Calculated properties

low-density amorphous InGaZnO<sub>4</sub> (4.75 g/cm³), In atom (bonded to 5 O at 2.04 to 2.34 Å), defect-free, melt-quenched sample 6 by r²SCAN (remark: such values missed their lab check, which had only other elements; a learned potential made the glass; the sign means little, as η is near 1) => quadrupole coupling C_Q of ¹¹⁵In -204 MHz, field-gradient asymmetry η 0.96